[rVV10] C3I3N3 in R-3c, at 4.5 GPa: volume = 18.2 Å³ per atom